{"formula": "Pb2 Y1", "sg": "Cmcm", "case": "-0.75% biaxial strain in the (100) plane", "xc": "HSE06 hybrid DFT", "electronic density of states near the Fermi level (within about 0.2 eV) [states/eV per atom]": 0.455}
{"formula": "Ag5 W1", "sg": "R32", "xc": "SevenNet-0 (machine-learned potential)", "ΔEf [eV atom⁻¹]": 0.49}